Calculated properties

gaseous GaCl(NMe3), name: chloro(trimethylamine)gallium
functional: ωB97M-V//ωB97X-D3(BJ)
remark: more diffuse functions might bind the anion more; the ion is at best metastable
weight of Ga-centered 4p orbitals in the relaxed anion's excess-electron orbital: 92 %
contribution from outside the free atoms' occupied shells to the extra electron's orbital in the optimised anion: 4 %
√⟨r²⟩ of the excess-electron orbital at the anion's equilibrium structure: 2.8 Å

CH3NH2* dissociation to CH3NH* + H* at the (111) surface of copper
functional: r²SCAN+rVV10//rev-vdW-DF2
remark: not checked against measurements
reaction energy with each species adsorbed separately: 0.46 eV

interstitial F in amorphous In-Ga-Zn-O with an In:Ga:Zn atomic ratio of 1:1:4, defect charge -1, fluoride anion with one Ga–F bond of 2.00 Å and two Zn–F bonds of 2.14 and 2.50 Å
functional: DFT-r2SCAN
remark: a learned potential made the glass
ω_max of the defect (harmonic, host fixed): 360 1/cm
Bader charge of that F: -0.80 e

clean (001) surface of monoclinic WO3, ordered monolayer of the phosphonic acid C6H7O3P (R-PO(OH)2 → RPO3H* + H*, R = phenyl, H* on a surface anion), surface density 3.69 molecules per nm², 2 in each cell
functional: rev-vdW-DF2
remark: this kind of calculation missed its lab check; such tilts were far too large; protons moved, so the layer isn't quite the equation's product
average chain tilt angle with respect to the surface normal: 28 deg

amorphous Ga-Zn oxide (Ga:Zn = 1:2), Zn atom (neighbours O at 1.91, 1.93, 2.05 and 2.08 Å; nearest metal Zn at 2.92 Å; 4.96 Å from the defect) at an O vacancy holding one H (charge 0; as H on metal; the missing O was bonded to 2 Ga and 2 Zn; nearest metals Ga at 1.8 Å, Zn at 2.6 Å, Zn at 2.8 Å, Zn at 3.3 Å and Ga at 3.4 Å)
functional: DFT-r2SCAN
remark: not checked against measurements; a learned potential made the glass; the isotropic part lacks core polarization; this form is never the stable one in HSE06
isotropic value of the ⁶⁷Zn hyperfine A tensor: -8.7 MHz
smallest-magnitude principal component of the zinc-67 hyperfine interaction: -8.2 MHz
intermediate-magnitude principal value of the ⁶⁷Zn hyperfine tensor: -8.7 MHz
⁶⁷Zn hyperfine coupling Azz (largest-magnitude principal value): -9.2 MHz

nickel disilicide (#225), vacancies created by randomly removing Ni atoms, 36% of Ni sites, equivalent to 12.1 per 100 total lattice sites
functional: DFT-PBEsol
RMS atomic displacement from lattice sites: 0.13 Å
largest principal strain against the perfect crystal at equal volume (in any cell, uncertain by up to 2 points): 0.4 %

B4 zinc oxide, N interstitial (N_{i}), total spin moment of 0 μB in the +3 charge state and 1 μB in the +2 charge state
functional: DFT-r2SCAN
remark: the same atoms are lower as another defect; one charge is never the lowest (negative U); one charge would lose its carrier to a band; this method missed its lab check
(3+/2+) charge transition level above the VBM: -0.19 eV
(3+/2+) charge transition level below the CBM: 1.45 eV

InGaZnO4 in the amorphous phase, O atom (bonded to 1 In, 1 Ga and 2 Zn; 3.56 Å from the defect) at an O vacancy (charge 0; the missing O was bonded to 1 In, 1 Ga and 2 Zn; nearest metals Ga at 1.8 Å, In at 2.3 Å, Zn at 2.5 Å, Zn at 2.5 Å and Zn at 3.2 Å)
functional: LAK on r²SCAN geometries
remark: such values missed their lab check; a learned potential made the glass
¹⁷O quadrupole coupling C_Q (eQV_zz/h): -2.09 MHz

hydrolysis of Si(NH2)3-OSiH3 (a SiON cluster model) at the Si-O bond by liquid water, model with 3 extra explicit waters, reacting associatively in pure water
functional: LC-ωPBE-D3(BJ)/SMD//B3LYP-D4
remark: this method missed its lab check
G_rel of the reactant complex (RC) at 25 °C, with the infinitely separated reactants set to zero: 8.3 kJ mol⁻¹
free energy of TS1 (Si–O formation with H transfer) relative to the isolated reactants at 25 °C: 65.8 kJ mol⁻¹
ΔG of the first intermediate (adduct) vs. separated reactants at 25 °C: 64.1 kJ mol⁻¹
second-intermediate free energy referenced to the free reactants (adduct, 25 °C): -13.1 kJ mol⁻¹
free energy of the third activated complex (H transfer) relative to the sum of the individual reactant free energies at 25 °C: 6.4 kJ mol⁻¹
Gibbs free energy change for forming the third intermediate (adduct) from the isolated reactants at 25 °C: -10.8 kJ mol⁻¹

single Ru adatom on the W_0.75Mn_0.25 top layer of W(110)
functional: r²SCAN+rVV10
remark: this method missed its lab check on metal adatoms; the added element's arrangement is assumed
adatom adsorption energy, E_ads = E(slab+atom) − E(slab) − E(atom): -6.638 eV

tetragonal P42/nmc ZrO2 with Ge substituting 6.25% of the cations, -3% biaxial strain relative to the polar phase's (001) plane, lowest-energy orientation for this phase, one Zr30Ge2O64 SQS cell
functional: HSE06 on r²SCAN+rVV10 geometries
remark: not checked against measurements
theoretical band gap Eg (counting any defect levels): 5.83 eV

TiN(100) (clean surface), reaction Ru(EtCp)(dmpd) → Ru(dmpd)* + EtCp* (Ru(EtCp)(dmpd) = (2,4-dimethylpentadienyl)(ethylcyclopentadienyl)ruthenium) at a full inhibitor layer of pyridine (bound by pyridine → C5H4N* + ½ H2; 4.5 per nm²), less one molecule per cell,, surface cell area 1.78 nm², p = 10 Pa
functional: transition-state theory on rev-vdW-DF2//r²SCAN+rVV10
remark: not checked against measurements; from a constrained structure, not a true saddle; its electronic state is in doubt; the final products' energy is unknown; with estimated vibrations
log₁₀ of the net reaction rate per surface site (s⁻¹) at 150 °C, side reactions ignored: -70.7
log₁₀ of the net reaction rate per surface site (s⁻¹) at 250 °C, side reactions ignored: -57.5
log₁₀ of the net reaction rate per surface site (s⁻¹) at 350 °C, side reactions ignored: -48.4

H2O2-mediated oxidation of the SiGe model compound Si(GeH3)(OH)2–H at the Si–H bond in water, alternative path (not the lowest found) via multi-step oxidation, 3 extra explicit waters, 1 M etchant
functional: PBE0-D3(BJ)/SMD//B3LYP-D4
remark: this method missed its lab check
overall free-energy barrier ΔG‡ (25 °C, largest climb from the reactants or any earlier minimum): 102.7 kJ mol⁻¹

siloxane-bridged α-quartz SiO2(0001) with 4.9 HF/nm² adsorbed on the bare surface, removal of one surface atom as H2O(g), periodic surface cell, 1.44 nm² in area
functional: RPBE//r²SCAN+rVV10
remark: not checked against measurements; a rebuilt layer, which a real surface needn't reach; an upper bound
lowest removal energy found among the sites, with any ligands supplied by the surface: 0.84 eV

single gas-phase pair of neutral F and Cr atoms, lowest-energy state found, with respect to the isolated atoms
functional: scalar-relativistic ωB97M-V
remark: not checked against measurements
interatomic potential energy U(r) at r = 0.4 Å: 916.9 eV
interatomic potential energy U(r) at r = 0.45 Å: 653.6 eV
interatomic potential energy U(r) at r = 0.5 Å: 463.7 eV
interatomic potential energy U(r) at r = 0.6 Å: 241.7 eV
interatomic potential energy U(r) at r = 0.7 Å: 133.9 eV
interatomic potential energy U(r) at r = 0.8 Å: 78.70 eV

aqueous [Fe(C6H5O3)(H2O)4]²⁺, octahedral, sextet, ligand bound by 1 carbonyl O and 1 phenolic O; ligand, in any protonation state: maltolate
functional: ωB97M-V/SMD//B3LYP-D4 with 12 explicit outer waters
total intrinsic atomic orbital (IAO) charge on the outer waters: 0.57 e